First-principles data

With mBJ, we obtain for N substituting for O (site 5 of 5) in Ba4Zr2HfTiO12 [I4mm] (8.33% N) (remark: doubtful) a calculated maximum gap around the Fermi energy of 2.434 eV. Calculations on a 2D sheet of ordered InSe0.5S0.5 [R3m] (2 layers) with PBE0@PBE yield a calculated energy gap of 2.5 eV. Calculations on the (100) surface of PbGeSSe [Pmn21] (10.2 Å film) with DFT (PBE) yield an E_vac − E_VBM of 4.6 eV. Calculations on GaAlAsSb [P3m1] with DFT (PBE) (remark: doubtful) yield an isotropic shear modulus μ (Hill approximation) of 27.08 GPa, a Hill-averaged Young's modulus of 69.47 GPa, an elastic constant C11 of 88.27 GPa, an elastic constant C12 of 45.57 GPa, an elastic constant C13 of 23.64 GPa and an elastic constant C33 of 117.5 GPa. Calculations on the Co3Si2(11-20) surface [P-6m2] (7.5 Å film) with r2SCAN+rVV10 (remark: doubtful: it includes the strain energy of another functional's geometry) yield a surface energy γ of 2.2 J m-2. With DFT (PBEsol), we obtain for PbGeSi [Cm] a calculated energy gap of 0.0 eV. Calculations on zinc blende InP [F-43m] with PBE0@PBE yield a calculated direct gap E_g,dir of 2.170 eV. In experiments on InP (F-43m), the band gap is 1.35 eV (300 K). Calculations on a neutral missing O atom (v_{O}) (site 4 of 5) in TaNbO5 [Pm] (28-atom cell) with DFT (PBEsol) yield an avg. 1NN radial relaxation around the defect (+ outward, − inward) of 0.021 angstrom and a maximum host-atom displacement of 0.200 angstrom. With HSE06@PBE, we obtain for the orthorhombic BiF3(010) surface (10.8 Å film) a calculated direct gap E_g,dir of 6.146 eV. Calculations on a (110) film of Li (about 7 Å thick) with DFT-LDA yield a workfunction of 2.7 eV. Calculations on the zinc blende GaSb(110) surface (13.0 Å film) with SCAN (remark: doubtful: it includes the strain energy of another functional's geometry) yield a surface energy γ of 0.6 J m-2. With optB88-vdW, we obtain for the ordered Hf0.5Ti0.5Si(100) surface [Pmn21] (5.5 Å film) a density of states N(E) averaged over approximately E_F ± 0.2 eV of 0.537 states/eV per atom. Calculations on neutral antisite Ta on the W sublattice (Ta_{W}) in a sheet of TaNbW2S8 (36-atom cell) with DFT (PBE) yield a workfunction of 5.9 eV. Calculations on the (100) surface of ZrTiSi2 [Pmn21] (3.7 Å film) with DFT (PBE) yield a mean nearest-neighbour distance of 2.525 angstrom, a slab thickness between the outermost nuclei of 2.114 angstrom and a minimum interatomic distance of 2.413 angstrom. With revTPSS, we obtain for ordered In0.75Ga0.25Sb [P-43m] an alloy formation enthalpy from the F-43m parent compounds InSb and GaSb of 11.01 meV per atom. Calculations on a neutral missing O atom (v_{O}) (site 2 of 6) in Pb3SnTi2O9 [P1] (45-atom cell) with HSEsol yield a calculated maximum gap around the Fermi energy of 3.063 eV and a calculated energy separation between the highest filled and lowest empty states of 3.063 eV. With HSE06 hybrid DFT, we obtain for SnSiO4 [P321] a calculated energy gap of 4.1 eV. Calculations on SrAg2As2 [P4/nmm] with DFT (PBEsol) yield a density of states N(E) averaged over approximately E_F ± 0.2 eV of 0.304 states/eV per atom. With r2SCAN meta-GGA, we obtain for a neutral Tl vacancy in Tl3SbS3 [R3m] (28-atom cell) an avg. 1NN radial relaxation around the defect (+ outward, − inward) of 0.129 angstrom and a maximum host-atom displacement of 0.232 angstrom. Calculations on the InAlAsP(11-20) surface [P3m1] (8.2 Å film) with r2SCAN meta-GGA yield an E_vac − E_VBM of 5.7 eV. With DFT (PBEsol), we obtain for the ordered Zr0.5Ti0.5O2(100) surface [I-4m2] (7.8 Å film) an E_vac − E_VBM of 6.8 eV. With SevenNet-l3i5 (machine-learned potential), we obtain for a neutral missing Sb atom (v_{Sb}) in half-Heusler TaRuSb (24-atom cell, from the pure elements) a defect formation energy of 2.5 eV. With rev-vdW-DF2, we obtain for a 2D sheet of HfSeTe [P3m1] (2 layers) an energy of cleavage of 0.3 J m-2. With r2SCAN meta-GGA, we obtain for Sc3AlGaN5 [Cmcm] a formation enthalpy of -1.5 eV atom⁻¹. Calculations on ordered NbS1.5Te0.5 [Pmn21] with DFT (PBEsol) yield a density of states N(E) averaged over approximately E_F ± 0.4 eV of 0.658 states/eV per atom. With LAK, we obtain for W3S4Se2 [Cm] (remark: doubtful) a m_e* of 0.54 m0. With PET-MAD-S 1.6 (machine-learned potential), we obtain for the β-SnF2(001) surface [P212121] (16.3 Å film) a surface energy γ of 0.2 J m-2. Calculations on a Hg-for-Al substitution (Hg_{Al}) (site 2 of 2) in CdAl4O7 [C2/c] (6.25% Hg) with r2SCAN meta-GGA yield a unit cell dimension a of 12.83 angstrom, a cell length b of 8.971 angstrom, a c of 5.405 angstrom, a mean dopant-site bond length (CN = 4) of 2.179 angstrom and a volumetric strain based on volume per atom of 2.190 %. With PBEsol+U, we obtain for ordered CuI0.5Br0.5 [P-4m2] (remark: doubtful: it includes the strain energy of another functional's geometry) an alloy formation enthalpy from the F-43m parent compounds CuI and CuBr of 8.581 meV per atom. With DFT-LDA, we obtain for the (001) surface of Sr2CuO4 [I4/mmm] (18.1 Å film) a surface energy γ of 0.7 J m-2. With r2SCAN meta-GGA, we obtain for a Pb-for-Ga substitution (Pb_{Ga}) in Cu2InGaO4 [Pmma] (1 in 4) a unit cell dimension a of 11.53 angstrom, a cell length b of 3.226 angstrom, a c of 5.559 angstrom, a mean dopant-site bond length (CN = 6) of 2.299 angstrom and a volumetric strain based on volume per atom of 5.295 %. With rev-vdW-DF2, we obtain for a 2D sheet of CdCl2-type NiI2 (2 layers) (remark: not the ground state) a max. atomic spin moment m_s of 1.208 Bohr magnetons.